We ran PBEsol on KB12Si (P4/mmm) and found that its density of states within about 0.4 eV of the Fermi level is 0.130 states/eV per atom.
We ran r2SCAN on Sn3GeO4 (Cm) (remark: doubtful) and found that its hole mass (harmonic mean over directions) is 1.606 m_e.